Simulation summary

TlCaO6Cl in P312 was studied in GGA-PBEsol, where its lowest optical-branch frequency at the BZ center (negative for an imaginary mode) equals -44.33 1/cm.

Sr3Au2Mg2P4 in P-3m1 was studied in r²SCAN, where its lowest optical-branch frequency at the BZ center (negative for an imaginary mode) equals 46.52 1/cm.

cubic ZrC (under biaxial strain of +3% in the (110) plane) was studied in r²SCAN, where its lowest optical-branch frequency at the BZ center (negative for an imaginary mode) equals 326.5 1/cm.

SnZrSe2Te2 in P3m1 (constrained to the ZrTiSe2Te2 lattice) was studied in rVV10, where its lowest optical-branch frequency at the BZ center (negative for an imaginary mode) equals 24.53 1/cm.

Within rVV10, VHf2S3Te3 in P3m1 (constrained to the Hf2NbS3Te3 lattice) is found to have a lowest optical-branch frequency at the BZ center (negative for an imaginary mode) of 16.60 1/cm.

Within PET-OMat-S (machine-learned potential), Hg4S3Se in Cm is found to have a lowest optical-branch frequency at the BZ center (negative for an imaginary mode) of 24.05 1/cm.

Within PBEsol+D3, ICl3 in P-1 (at 4 gigapascals) is found to have a lowest optical-branch frequency at the BZ center (negative for an imaginary mode) of 63.76 1/cm.

D03 AlCu3 ([001] axis strained uniaxially by +1%) was studied in EAM (force field), where its lowest optical-branch frequency at the BZ center (negative for an imaginary mode) equals 158.7 1/cm.